First-principles data

r2SCAN meta-GGA gives the (010) Al₃AsSb₂ surface (Imm2, orthorhombic) (6.4 Å slab) a nearest-neighbor distance averaged over all atoms of 2.542 Å, a separation of the film's two opposite outermost atomic planes of 4.757 Å and a smallest interatomic separation of 2.473 Å.
r2SCAN meta-GGA gives the (112̄0) Ge₅C surface (P3m1, trigonal) (5.7 Å slab) a nearest-neighbor distance averaged over all atoms of 2.200 Å, a separation of the film's two opposite outermost atomic planes of 4.842 Å and a smallest interatomic separation of 1.540 Å.